First-principles data

Calculations on a surface Ru atom (bonded to 9 Ru, and to F of the adsorbate; level with the adsorbate-free surface's top heavy atom) beside intact adsorbed CF2 on pristine Ru(0001) (surface concentration Γ = 0.99 nm⁻²) with r2SCAN+rVV10 yield a shortest Ru-Ru bond distance of 2.56 Å, a largest bonded Ru–Ru distance of 2.75 Å and a length of the Ru-F bond to the adsorbed species of 2.38 Å.